PET-MAD-S 1.6 (machine-learned potential) gives tetragonal Hf2CN [P4/mmm, tetragonal] (3:3 superlattice) a V/N of 12.1 Å³ per atom.
GGA-PBE gives trigonal Hg4Se2TeS [P3m1, trigonal] (1:1 superlattice) a V/N of 31.3 Å³ per atom.
PBE+D3(BJ) predicts that trigonal SnZrS2Te2 [P3m1, trigonal] has a V/N of 26.0 Å³ per atom.
PBE+D3(BJ) predicts that TaSnS4 [P2/m] has a V/N of 21.3 Å³ per atom.
MACE-MPA-0 (machine-learned potential) gives tetragonal Th2P2SeS [P4mm, tetragonal] (1:1 superlattice) a V/N of 22.1 Å³ per atom.
GGA-PBEsol gives monoclinic Pb2Sn2S2SeTe [Pm, monoclinic] (4:4 superlattice) a V/N of 27.9 Å³ per atom.
GGA-PBE gives orthorhombic Co6FeMn [Pmm2, orthorhombic] (1:1 superlattice) (remark: doubtful) a V/N of 10.9 Å³ per atom.
PET-OMat-S (machine-learned potential) predicts that L10 CuNi [P4/mmm] (1 + 1 superlattice) has a V/N of 11.2 Å³ per atom.
MACE-MPA-0 (machine-learned potential) gives orthorhombic TaYGe2 [Pmc21, orthorhombic] a V/N of 19.3 Å³ per atom.
r2SCAN+rVV10 gives Nb2MoWS2Se6 [Pm] (2 + 2 superlattice) a V/N of 20.8 Å³ per atom.
PET-OMAD-S (machine-learned potential) predicts that Li3PSe2S2 [Fmm2] (1 + 1 superlattice) has a V/N of 20.7 Å³ per atom.
PET-OMat-S (machine-learned potential) predicts that hexagonal PbGeC2 [P63mc, hexagonal] has a V/N of 15.5 Å³ per atom.